tetragonal boron oxyfluoride (space group No. 107) / r2SCAN0 / net magnetic moment: 0.00 μB per atom
orthorhombic Cs$_2$AgTaS$_4$ (space group No. 70) / GGA-PBE / net magnetic moment: 0.00 μB per atom
orthorhombic Na$_2$VIO$_7$ (space group No. 53) / r2SCAN+U / net magnetic moment: 0.00 μB per atom
Ruddlesden-Popper Sr$_3$Mn$_2$O$_7$ / r²SCAN / net magnetic moment: 0.00 μB per atom
tetragonal lithium aluminum disulfide (space group No. 122) / r2SCAN+rVV10 / net magnetic moment: 0.00 μB per atom
orthorhombic Sr(OCN)$_2$ (space group No. 43) / r2SCAN+rVV10 / net magnetic moment: 0.00 μB per atom
trigonal lithium hexafluorosilicate (space group No. 149) / r²SCAN / net magnetic moment: 0.00 μB per atom
hexagonal Pd$_3$Bi$_2$ (space group No. 187) / r²SCAN / net magnetic moment: 0.00 μB per atom
MgCo2 (space group Fd-3m) / r²SCAN / net magnetic moment: 1.07 μB per atom
monoclinic HfTaO$_3$N (space group No. 4) / HSE06 / net magnetic moment: 0.00 μB per atom
hexagonal phosphorus trifluoride (space group No. 186) / r2SCAN+D4 / net magnetic moment: 0.00 μB per atom
tetragonal NbMnAs (space group No. 129) / r²SCAN / net magnetic moment: 0.73 μB per atom
Li9Al (space group P4/mmm) / GGA-PBE / net magnetic moment: 0.00 μB per atom
orthorhombic Co$_3$MnO$_4$ (space group No. 31) / r2SCAN+U / net magnetic moment: 0.50 μB per atom
rhombohedral La$_2$Fe$_5$Ni$_{12}$ (space group No. 155) / r²SCAN / net magnetic moment: 1.05 μB per atom
orthorhombic SrCaHf$_2$O$_6$ (space group No. 44) / PBE0 / net magnetic moment: 0.00 μB per atom